Calculated properties

At the B3LYP-D4/C-PCM with no outer waters level, aqueous [TeO2F2]²⁻ (seesaw, singlet) shows a ZPVE of 18.6 kJ mol⁻¹ and a coordination number of Te of 4.